Computed values

monoclinic NaMoO$_2$(PO$_4$) (space group P2$_1$/c, monoclinic) | r2SCAN | average electron effective mass 10.00 m₀
triclinic Fe$_2$Ti$_3$V(PO$_4$)$_6$ (space group P1, triclinic) | r2SCAN+U | average electron effective mass 46.00 m₀